DFT results

Rb2LiCdF6 in Fm-3m, Mg substituting for Li, 1 in 4 by HSE06 => D(E) averaged from about 0.4 eV below to about 0.4 eV above EF 0.324 states/eV per atom
cubic TlTaF6 in Fm-3m, vanadium atom occupying a Ta lattice site, 1 in 4 by HSE06 (remark: doubtful: it includes the strain energy of another functional's geometry) => ΔE_sub 3.7 eV
hexagonal Nb4InB2P in P-6m2 by PBEsol => D(E) averaged from about 0.2 eV below to about 0.2 eV above EF 0.233 states/eV per atom, G_Hill 109.4 GPa, Young's modulus (Voigt–Reuss–Hill average) 272.6 GPa, stiffness matrix element C11 296.1 GPa, stiffness matrix element C12 117.9 GPa, stiffness matrix element C13 117.5 GPa
AgCuIn2Te4 in I-42m, Zn substituting for Ag, 1 in 4 by r2SCAN => ΔE_sub 0.1 eV
orthorhombic FeCo5Ni12 in Cmmm by r2SCAN+rVV10 (remark: doubtful: it includes the strain energy of another functional's geometry) => enthalpy of formation 0.0 eV atom⁻¹
tetragonal Ag5InSn in P4/mmm, neutral point defect V_In, 28-atom cell by r2SCAN (remark: doubtful) => D(E) averaged from about 0.4 eV below to about 0.4 eV above EF 0.356 states/eV per atom
orthorhombic CuSbS in Pnma, point defect Nb_Sb, 1 in 8 by r2SCAN => lattice constant a 11.94 Å, unit cell dimension b 3.996 Å, cell parameter along the c axis 5.497 Å, avg. dopant–NN distance (4 neighbors) 2.678 Å, lattice volume change on a per-atom basis -2.834 %
orthorhombic ordered Hg0.6Zn0.4Te (100) in Imm2, 8.9 Å film by LDA => ionization energy 5.2 eV
M'-yttrium orthotantalate, point defect Pb_Y, 1 in 4 by PBEsol => ΔE_sub 7.9 eV
CaSn2S5 in Pmmn, neutral S vacancy (4-fold site), 32-atom cell, from the pure elements by TM (remark: doubtful: it includes the strain energy of another functional's geometry) => energy of formation 1.8 eV
MgAgAs-type ErNiSb, point defect Si_Sb, 1 in 8 by PBEsol => ΔE_sub 1.2 eV
ordered Hf0.75Ti0.25Se2, neutral point defect V_Se (site 2 of 4) in a sheet, 36-atom cell, from the pure elements by PBEsol => energy of formation 2.0 eV
Mg2Pd3Sb in P-3m1, (11-20) surface, 9.1 Å film by HSE06 (remark: doubtful: it includes the strain energy of another functional's geometry) => surface energy 0.9 J/m²
tetragonal RbMgAgTe2 in I-4m2 by PBEsol => me* 0.16 mₑ
tetragonal TaW2Mo5 in I4/mmm, neutral point defect V_W, 32-atom cell by r2SCAN => average nearest-neighbor outward relaxation at the defect site -0.014 Å, greatest distance moved by any host atom 0.028 Å
tetragonal V5W4Cr (110) in P4/mmm, 6.4 Å film by HSE06 => D(E) averaged from about 0.2 eV below to about 0.2 eV above EF 0.737 states/eV per atom